[HSE] Mg₅ZnSe₃Te₃ (space group #156), under biaxial strain of +1.5% in the (112̄0) plane: theoretical direct gap E_g,dir = 2.344 eV, hole effective mass (harmonic mean over directions) = 0.388 mₑ, E(ε) − E(0) = 2.833 meV per atom, average of the two in-plane principal stresses (tension taken as positive) = 1.070 GPa